{"compound": "a single Ru adatom on W(110) with Ge in a quarter of its top layer", "method": "r²SCAN+rVV10", "remark": "the added element's arrangement is assumed", "adatom–W bond length (shortest) at the most stable site [Å]": 2.40, "adatom height at the lowest-energy site, relative to the outermost atom of the clean surface [Å]": 1.38, "net atomic charge from Bader analysis at the most stable site [e]": -0.58, "absolute Hirshfeld spin moment of the adatom at its most stable site [μ_B]": 0.00}